Simulation summary

BaCuNiGa in R3m by r2SCAN => cell volume per atom 21.9 Å3/atom
MoNi in Pmma by r2SCAN => D(E) averaged from about 0.2 eV below to about 0.2 eV above E$_{F}$ 0.843 states/eV per atom
SrCdOTe in P6$_{3}$mc by HISS => cell volume per atom 25.8 Å3/atom
In2S in Cmcm by optB86b-vdW => D(E) averaged from about 0.2 eV below to about 0.2 eV above E$_{F}$ 0.229 states/eV per atom
ScZrSnN in P$\bar{3}$m1, in the ScTiSnN lattice by HSE06 => D(E) averaged from about 0.2 eV below to about 0.2 eV above E$_{F}$ 0.248 states/eV per atom
ordered Hf$_{0.5}$Ti$_{0.5}$Au in P4mm by PBEsol => bulk resistivity × MFP, directional mean 14.65 10⁻¹⁶ Ω m², (ρλ)_ab 12.43 10⁻¹⁶ Ω m², c-axis resistivity scaling figure of merit (ρ$_{0λ}$) 22.75 10⁻¹⁶ Ω m², ν$_{H}$ 0.307, polycrystalline longitudinal elastic wave velocity v$_{l}$ 4.161 km/s, v$_{t}$ (polycrystal) 2.197 km/s
Au$_{3}$InSb in P$\bar{6}$m2 by r²SCAN+rVV10 => D(E) averaged from about 0.2 eV below to about 0.2 eV above E$_{F}$ 0.485 states/eV per atom
Cu$_{2}$HgTiSe$_{2}$Te$_{2}$ in Fmm2 by LDA => E$_{form}$ -0.32 eV/atom
Hf2SnGeO8 in C222 by LDA => calculated VBM–CBM gap 3.25 eV
Ca$_{3}$SrNb$_{2}$O$_{9}$ in P$\bar{3}$m1 by HSE06 => m$_{e}$* 0.68 mₑ
SrSc2ZrO6 in P-3m1 by mTASK => calculated smallest direct gap 4.939 eV
Rh2Ni3 in Immm by MS-PBEl (remark: doubtful: it includes the strain energy of another functional's geometry) => E$_{form}$ 0.05 eV/atom
LaPt$_{2}$In$_{2}$B in P4/mmm by LDA (remark: doubtful: it includes the strain energy of another functional's geometry) => E$_{form}$ -0.48 eV/atom
CsRb2AsF6 in R3 by PBEsol (remark: doubtful: two programs disagree under PBEsol) => m$_{e}$* 1.94 mₑ
MnPd$_{5}$ in P$\bar{6}$2m by vdW-DF2 (remark: not the ground state) => D(E) averaged from about 0.2 eV below to about 0.2 eV above E$_{F}$ 1.141 states/eV per atom, electron spin polarization in an energy window around E$_{F}$ 9.85 %, maximum local spin moment 4.070 Bohr magnetons
CaSnTe$_{2}$ in P4/mmm, (001) plane strained biaxially by -1.5% by SOGGA11 => cell volume per atom 30.7 Å3/atom